Formula & Space group & Theory & Density [g/cm³] & Energy above competing phases [meV/atom] & Cohesive energy [eV/atom] \\
\hline
Cr$_{3}$K$_{2}$S$_{4}$ & #69 & r²SCAN+rVV10 & 2.98 & 67 & 3.89 \\
CsBSe3 & P21/c & r2SCAN meta-GGA & 4.25 & -8 & 3.59 \\